Simulation summary

## Ba4MgRe2O12 (R3m, no. 160)
DFT (r2SCAN) results
formation energy from the elements: -2.64 eV atom⁻¹

## K2U3N6 (C2/m, no. 12)
DFT (r2SCAN) results
formation energy from the elements: -1.28 eV atom⁻¹

## Mg3Cu4Al7 (C2/m)
DFT (r2SCAN) results
formation energy from the elements: -0.13 eV atom⁻¹

## BaMo(AsO4)2 (P-3, no. 147)
r²SCAN+U results
formation energy from the elements: -2.01 eV atom⁻¹

## Pa2SBr2 (R-3m, no. 166)
r²SCAN+rVV10 results
formation energy from the elements: -1.54 eV atom⁻¹

## Mg2As2O7·2H2O (P2_1/c, no. 14)
DFT (r2SCAN) results
formation energy from the elements: -1.71 eV atom⁻¹

## C13H9BrF5N (Pc, no. 7)
r²SCAN+rVV10 results
formation energy from the elements: -0.39 eV atom⁻¹

## Rb2MnSnBr6 (Fm-3m, no. 225)
r²SCAN+U+rVV10 results
formation energy from the elements: -1.41 eV atom⁻¹

## RbPuMo2O8 (P-3m1, no. 164)
DFT (r2SCAN) results
formation energy from the elements: -2.51 eV atom⁻¹

## Na2MnNp2S6 (C2/m)
DFT (r2SCAN) results
formation energy from the elements: -1.63 eV atom⁻¹

## Co2Pt3 (I4/mmm, no. 139)
DFT (r2SCAN) results
formation energy from the elements: -0.14 eV atom⁻¹

## Ba3Y2O5Cl2 (I4/mmm, no. 139)
DFT (r2SCAN) results
formation energy from the elements: -3.32 eV atom⁻¹

## Sr3YIr8 (R3m, no. 160)
DFT (r2SCAN) results
formation energy from the elements: -0.46 eV atom⁻¹

## Na4AgBr5 (Immm)
r²SCAN+rVV10 results
formation energy from the elements: -1.52 eV atom⁻¹

## CsPrS2 (P6_3/mmc, no. 194)
r²SCAN+rVV10 results
formation energy from the elements: -2.12 eV atom⁻¹

## Ca3PdPt8 (R3m, no. 160)
DFT (r2SCAN) results
formation energy from the elements: -0.81 eV atom⁻¹

## Bi6Ti3MoO18 (P1)
DFT (r2SCAN) results
formation energy from the elements: -2.11 eV atom⁻¹

## RbNa2As (Pmmn)
r²SCAN+rVV10 results
formation energy from the elements: -0.50 eV atom⁻¹

## CaAu4In (Cmcm, no. 63)
DFT (r2SCAN) results
formation energy from the elements: -0.48 eV atom⁻¹

## ordered Mg0.5Zn4.5Cu (P6/mmm, no. 191)
DFT (r2SCAN) results
formation energy from the elements: -0.05 eV atom⁻¹

## Fe2Ni (C2/m, no. 12)
DFT (r2SCAN) results
formation energy from the elements: -0.03 eV atom⁻¹

## CsV2Br6 (C2/m, no. 12)
r²SCAN+U+rVV10 results
formation energy from the elements: -1.31 eV atom⁻¹

## YAu3Ga2 (C2/m, no. 12)
DFT (r2SCAN) results
formation energy from the elements: -0.57 eV atom⁻¹

## KAgNi2F6 (P4/mmm, no. 123)
r²SCAN+U results
formation energy from the elements: -2.26 eV atom⁻¹